ωB97M-V//ωB97X-D3(BJ) predicts that cleavage of the Ru(C$_{4}$H$_{6}$)–C$_{6}$H$_{6}$ bond in gas-phase Ru(C$_{6}$H$_{6}$)(C$_{4}$H$_{6}$) (ligand: butadiene) (remark: not checked against measurements) has a bond dissociation energy D_0 of 2.95 eV.

ωB97M-V/SMD//B3LYP-D4 gives IM2 (aqueous Si–Ge cleavage by HF$_{2}$⁻, SiHF$_{2}$-GeH$_{3}$ cluster model of SiGe) (3 further explicit waters, etchant at 1 mol/L, associative path; at this point: adduct) a Si-Ge Wiberg bond order (bond to the leaving group) of 0.74, an IAO-derived charge of the silicon center of 1.48 e and an IAO charge q(Ge) of the leaving atom of 0.02 e.

DFT-r2SCAN gives a complex of a vacancy on the O sublattice and a Sn atom occupying a Si lattice site in alpha-quartz SiO$_{2}$ (net spin moment: 1 μB for charge -1, 0 μB for charge -2) (remark: the same atoms are lower as another defect; such energies were too low in their lab check) a vertical photoionisation energy for electron release from charge state -2 of 1.63 eV and a vertical emission energy for radiative hole capture at charge state -2 of 4.98 eV.

PBE0-D3(BJ)/SMD//B3LYP-D4 gives the wet-etch step in which aqueous NH$_{2}$O⁻ breaks the Si-O bond of the SiO$_{2}$ cluster model Si(OSiH$_{3}$)$_{2}$F-OSiH$_{3}$ (associative attack at 1 molar etchant, with 3 more water molecules included explicitly) (remark: this method missed its lab check) a ΔG‡ at 25 °C (maximum rise in G from the reactants or any prior minimum) of 56.4 kJ mol⁻¹ and a per-bond log10 TST rate (rate in s⁻¹) for 1 M etchant at T = 25 °C of 2.9.

HSE06-D3(BJ)//r²SCAN+rVV10 predicts that the reaction Sc* + F* + HCl(g) → ScCl* + HF(g) at a top Sc atom (originally bonded to 6 F) on ScF3(100) at its sixfold site (1.62 nm² cell) (remark: not checked against measurements) has an energy change on ligand uptake of 0.04 eV.

r²SCAN+rVV10//rev-vdW-DF2 predicts that the reaction 4/3 CoAl(s) + [CoCl2]2(g) → 4/3 AlCl3(s) + 10/3 Co(s) (remark: this method missed its lab check, putting depositions too far uphill) has a ΔE$_{rxn}$ (electronic) of -5.02 eV, a thermodynamic driving force as ΔG of reaction at 200 °C, each gas at 1 bar of -3.66 eV, a thermodynamic driving force as ΔG of reaction at 300 °C, each gas at 1 bar of -3.40 eV and a thermodynamic driving force as ΔG of reaction at 400 °C, each gas at 1 bar of -3.13 eV.

one-shot HSE06 on r²SCAN+rVV10 orbitals and geometries gives a slab model of the orthorhombic Pca21 ZrO$_{2}$ (011) surface (free-standing, 8 cation layers) (polarization axis c, -1.5% applied biaxial strain, 1 OH⁻ bound to the positively poled surface and as many H⁺ to the negatively poled one per 37 Å² cell) (remark: not checked against measurements) a surface formation energy (mean of both faces, relative to the equally strained crystal and free H2O at 0 K) of 1.0 J/m2, an energy relative to the bulk monoclinic (P21/c) phase without strain and free H2O at 0 K of 371.1 meV per cation and an energy of the bulk counterpart under the same strain above the strain-free bulk P21/c phase of 76.9 meV per cation.

DFT-r2SCAN gives SiGe (F-43m) with Ga on 1.56% of the Si sites (3.7×10²⁰ cm⁻³) (ordered alloy, periodic array of neutral dopants, at the undoped r2SCAN lattice, no spin-orbit coupling) (remark: not checked against measurements) a depth of the Fermi level below the VBM (pristine host, same hole density, compensating jellium) of 0.190 eV.

transition-state theory on optB88-vdW//r²SCAN+rVV10 predicts that the reaction Ru(chd)(CO)3 → Ru(chd)(CO)2* + CO (Ru(chd)(CO)3 = tricarbonyl(1,3-cyclohexadiene)ruthenium) on amorphous HfO$_{2}$ surface bearing 6.7 OH groups per nm² (at a gas pressure of 10 Pa, in a 1.19 nm² simulation cell) (remark: r2SCAN+rVV10 missed its lab check on sticking probabilities; one patch of a glass that a learned potential made) has a log10 of the net turnover frequency in s⁻¹ at 150 °C, neglecting competing reactions of -4.9, a log10 of the net turnover frequency in s⁻¹ at 250 °C, neglecting competing reactions of -4.2, a log10 of the net turnover frequency in s⁻¹ at 350 °C, neglecting competing reactions of -3.7 and a log10 of the net turnover frequency in s⁻¹ at 450 °C, neglecting competing reactions of -3.3.

DFT-r2SCAN predicts that the bcc Mo(110) / 14.2 O atoms per nm² / bcc Mo(110) junction (listed from the bottom up, close-packed rows parallel) (remark: an idealized interface) has an electrons lost per unit area by the O (Bader analysis, negative if gained) of -16.7 e/nm².

DFT-r2SCAN predicts that Co$_{2}$HfSi$_{2}$ (space group I4/mmm, #139) (remark: not checked against measurements) has a (ρ₀λ)_a, constant mean free path of 17.0 ×10⁻¹⁶ Ω m², a (ρ₀λ)_c, constant mean free path of 8.51 ×10⁻¹⁶ Ω m² and a direction-averaged ρ₀λ product (constant mean free path approximation) of 12.8 ×10⁻¹⁶ Ω m².

PBE0-D3(BJ)//ωB97X-D3(BJ) gives the gas-phase abstraction Pt(CH3)3Cp + H → Pt(CH2)(CH3)2Cp + H2 (remark: the same calculation in ωB97M-V missed its lab check on activation energies) a doublet TS enthalpy relative to isolated reactants (T = 298 K) of 14.5 kJ mol⁻¹.

RPBE predicts that a dangling bond of N3≡Si• type near the Si$_{3}$N$_{4}$ interface with both polar faces of GaN (5.1 Å into the amorphous Si3N4 from interface 2, the N face, (000-1), of GaN against Si3N4, total charge 0, reaction: among the atoms of Si-H + NH3, a step that breaks Si-H, Si-H and N-H and forms Si-H, Si-H and H-N) (remark: one path at one site in one model; not checked against measurements) has an E(initial) w.r.t. isolated passivated site (q = 0) + gas-phase NH$_{3}$ of 1.37 eV and an E$_{FS}$ relative to isolated neutral passivated site + NH$_{3}$(g) of 1.37 eV.

r²SCAN+rVV10 predicts that a surface O atom (bonded to H, and to Zr of the adsorbate; accepting an H bond from O, donating an H bond to O; 1.5 Å below the adsorbate-free surface's top heavy atom) beside the adsorbed product of the step O-Zr(NEtMe)3* + H2O → O-Zr(NEtMe)2(OH)* + HNEtMe (earlier: Zr(NEtMe)4 binds at O-H and loses NEtMe as HNEtMe) on amorphous InGaZnO$_{4}$ bearing 6.9 OH groups per square nanometer (surface coverage 0.86 nm⁻²) (remark: one small patch, and a learned potential made the glass; the surface is metastable, as it has a lower form; the product may have lower forms) has an oxygen–hydrogen bond length of 0.98 angstrom, an oxygen–zirconium bond distance to the adsorbate of 2.03 angstrom, a H-to-acceptor separation in the H bond donated to oxygen of 1.92 angstrom and a r(H···A) as hydrogen-bond acceptor from O–H of 2.20 angstrom.

ωB97M-V/SMD//B3LYP-D4 predicts that the first transition state in the aqueous cleavage of the Si-O bond of Si(OSiH3)F2-OSiH3 (a cluster model of SiO2) by water (helped by ethylenediamine) (3 further explicit waters, etchant at 1 mol/L, associative path; at this point: Si-O forms) has a Si-O Wiberg bond order (bond to the leaving group) of 0.76, an IAO-derived charge of the silicon center of 2.02 e, an IAO charge q(O) of the leaving atom of -1.01 e and a Wiberg bond index of the forming Si–O bond of 0.18.

DFT-r2SCAN predicts that a freestanding 0.59-nm-diameter nanowire oriented along the [100] direction of RhSi (space group P2$_{1}$3, #198) (10-atom Rh$_{5}$Si$_{5}$ repeat unit) (remark: not checked against measurements; partly reconstructed from the ideal cut) has a formation energy per atom relative to the parent bulk crystal at 0 K of 0.893 eV per atom and an excess energy normalized by the nominal surface area at 0 K of 1.64 J/m2.

DFT-HSE06 gives interstitial C next to interstitial F in 4H-SiC (space group P63mc) (4H polytype, charge -2, spin 1/2, about Cs symmetry, nucleus: C with 4 Si at 1.86 to 1.95 Å, 2.74 Å from the atom with the most spin, mean of 2 alike) a smallest-magnitude principal value of the ¹³C hyperfine tensor of 10.3 MHz, a middle principal component of the carbon-13 HFC tensor (ordered by magnitude) of 10.4 MHz, a largest-magnitude principal value of the ¹³C hyperfine tensor of 14.6 MHz and a core polarisation term of the ¹³C isotropic HFCC of -1.00 MHz.

LC-ωPBE-D3(BJ)/SMD//B3LYP-D4 gives the aqueous cleavage of the Si-H bond of Si(GeH3)3-H (a cluster model of SiGe) by HF (3 further explicit waters, etchant at 1 mol/L, associative path) (remark: this method missed its lab check; the change with temperature is unreliable) a per-bond log10 TST rate (rate in s⁻¹) for 1 M etchant at T = 80 °C of -2.2.

DFT-r2SCAN predicts that vacancy-mediated Be diffusion on the Ga sublattice in β-Ga$_{2}$O$_{3}$ (space group C2/m, #12) (path: the lowest for long-range travel along one line, charge -4) (remark: the pair may not be bound; not checked against measurements) has a migration energy barrier of 1.65 eV.

LAK gives Ga$_{4}$Ca (space group I4/mmm, #139) (DFT-r2SCAN optimised crystal structure) a specific Sharvin conductance, (001) plane of 0.195 ×10¹⁵ S/m², a specific Sharvin conductance, (100) plane of 0.429 ×10¹⁵ S/m², a specific Sharvin conductance, (110) plane of 0.406 ×10¹⁵ S/m², a specific Sharvin conductance, (101) plane of 0.402 ×10¹⁵ S/m² and a specific Sharvin conductance, (111) plane of 0.394 ×10¹⁵ S/m².

non-spin-polarized r²SCAN+rVV10//rev-vdW-DF2 predicts that the reaction Si3H8* + F* → SiH3SiH2SiH2* + HF* on IrSi(011) (remark: the same calculation in rev-vdW-DF2 missed its lab check; these minima needn't be the lowest) has a forward reaction barrier relative to the local minimum directly before the TS of 1.667 eV and a transition-state energy relative to the local minimum just after it on the reaction path of 0.707 eV.

r²SCAN+rVV10 gives the reaction Si-H* + SiMe3(NMe2) → Si-NMe2* + SiHMe3 (SiMe3(NMe2) = (dimethylamino)trimethylsilane) on dimerized Si(100)-(2×1) surface saturated with one H atom per dimer atom (surface cell area 1.18 nm²) (remark: this method missed its lab check on barriers) an activation barrier from the adsorbed state of 1.36 eV and a ΔE$_{TS}$ (vs. separated reactants) of 0.92 eV.

rev-vdW-DF2 gives gaseous GaC7H23N2Si2, the monomer of Ga2(hmds)2(Me)2(NH2)2 (from the crystal with space group P21/c, 2 formula units per primitive cell) a molecular dipole moment of 0.97 D.

DFT-PBEsol predicts that α-PbO2-type TiO2 with 2 B for Ti and 1 O vacancy in 8 formula units (lowest arrangement found, stress-free) (remark: the same calculation in r2SCAN+rVV10 missed its lab check; the rutile cell is probably only metastable; the α-PbO2-type cell is probably only metastable; the α-PbO2-type cell is partly reconstructed; these methods wrongly put other TiO2 phases below rutile; the α-PbO2-type cell's phonons weren't tested) has an energy difference ΔE relative to the rutile structure of -59.2 meV per formula unit.